* SnSi2Ge3 in P21, neutral Sn-on-Ge antisite (next to 1 Si and 3 Sn), 24-atom cell: HSE06 hybrid DFT mean density of states in a window of roughly ±0.4 eV centred on E_F 0.070 states/eV per atom
* Ta3WO6 in R3, V substituting for Ta (site 3 of 3), 1 in 12: HSE06 hybrid DFT (remark: doubtful: the cells may differ in a second way, such as a distortion that only some of them made, so their differences needn't come from the stated change) mean density of states in a window of roughly ±0.4 eV centred on E_F 0.066 states/eV per atom
* YAg9Bi2 in P-1, neutral silver monovacancy (V_{Ag}) (site 3 of 3), 36-atom cell: HSE06 hybrid DFT mean density of states in a window of roughly ±0.4 eV centred on E_F 0.356 states/eV per atom
* AgGaTe2 in R3m, neutral Ga vacancy, 28-atom cell: MVS mean density of states in a window of roughly ±0.4 eV centred on E_F 0.342 states/eV per atom
* Nb3WVC5 in R3m, neutral Nb vacancy (site 2 of 3), 40-atom cell: r2SCAN-L mean density of states in a window of roughly ±0.4 eV centred on E_F 0.416 states/eV per atom
* MgMnPd6 in I4mm, neutral magnesium monovacancy (V_{Mg}), 32-atom cell: r2SCAN+rVV10 mean density of states in a window of roughly ±0.4 eV centred on E_F 0.771 states/eV per atom, spin polarization around the Fermi energy -11.15 %, highest spin magnetic moment among all atomic sites 4.304 μ_B
* AuCu2GeTe4 in I-42m, neutral germanium self-interstitial (Ge_{i}), 32-atom cell: HSE06 hybrid DFT mean density of states in a window of roughly ±0.4 eV centred on E_F 0.254 states/eV per atom
* MoN in P63/mmc, Au substituting for Mo (site 2 of 2), 1 in 16: r2SCAN+SOC mean density of states in a window of roughly ±0.4 eV centred on E_F 0.417 states/eV per atom
* CsCl-type FeAl, tantalum replacing iron (Ta_{Fe}), 1 in 16: r2SCAN meta-GGA (remark: doubtful) mean density of states in a window of roughly ±0.4 eV centred on E_F 0.500 states/eV per atom, spin polarization around the Fermi energy -54.52 %, total magnetic moment per cell 20.38 μ_B, highest spin magnetic moment among all atomic sites 2.502 μ_B
* V6CrGe in Pm-3: HSE06 hybrid DFT mean density of states in a window of roughly ±0.4 eV centred on E_F 0.611 states/eV per atom
* TaSe3 in P2_1/m: DFT-LDA mean density of states in a window of roughly ±0.4 eV centred on E_F 0.203 states/eV per atom
* Ti2Pt3Cu3 in R32, zinc replacing platinum (Zn_{Pt}), 1 in 12: HSE06 hybrid DFT mean density of states in a window of roughly ±0.4 eV centred on E_F 0.227 states/eV per atom
* Ag4Cu5 in P3m1, magnesium replacing silver (Mg_{Ag}) (site 2 of 4), 6.25% Mg: mBEEF mean density of states in a window of roughly ±0.4 eV centred on E_F 0.273 states/eV per atom
* Y3Cu8Ga in Cm, Ag substituting for Cu (site 2 of 4), 1 in 24: HSE06 hybrid DFT mean density of states in a window of roughly ±0.4 eV centred on E_F 0.424 states/eV per atom
* Nb2WSi6 in C222, aluminum replacing silicon (Al_{Si}) (next to 2 Nb, 9 Si and 3 W), 16.7% Al: DFT-LDA mean density of states in a window of roughly ±0.4 eV centred on E_F 0.328 states/eV per atom
* ReAl12 in Im-3: r2SCAN-L mean density of states in a window of roughly ±0.4 eV centred on E_F 0.246 states/eV per atom
* Ca3YAu4 in Im-3m, neutral calcium monovacancy (V_{Ca}), 32-atom cell: r2SCAN+rVV10 mean density of states in a window of roughly ±0.4 eV centred on E_F 0.615 states/eV per atom
* V2MoSi in P4_2/mmc: MS0 (remark: doubtful: the average over energy may be far from the value at the Fermi level itself, and can even change the other way) mean density of states in a window of roughly ±0.4 eV centred on E_F 0.728 states/eV per atom
* Au in Fm-3m: OFR2 mean density of states in a window of roughly ±0.4 eV centred on E_F 0.290 states/eV per atom
* LaYRuPd in F-43m, silver replacing ruthenium (Ag_{Ru}), 1 in 8: HSE06 hybrid DFT mean density of states in a window of roughly ±0.4 eV centred on E_F 0.421 states/eV per atom
* MoIrSi in Pnma, arsenic replacing silicon (As_{Si}), 1 in 8: r2SCAN+SOC mean density of states in a window of roughly ±0.4 eV centred on E_F 0.668 states/eV per atom
* Sc6Ir5Pt in Cmmm, neutral Ir vacancy (site 2 of 3), 36-atom cell: r2SCAN+SOC (remark: doubtful) mean density of states in a window of roughly ±0.4 eV centred on E_F 0.363 states/eV per atom
* TaMo3Ge4Si4 in Pm, gallium replacing silicon (Ga_{Si}) (next to 3 Ge, 3 Mo, 2 Si and 1 Ta), 25% Ga: DFT (PBEsol) mean density of states in a window of roughly ±0.4 eV centred on E_F 0.397 states/eV per atom
* PtAg3 in Pm-3m, zinc replacing platinum (Zn_{Pt}), 1 in 8: r2SCAN+rVV10 mean density of states in a window of roughly ±0.4 eV centred on E_F 0.247 states/eV per atom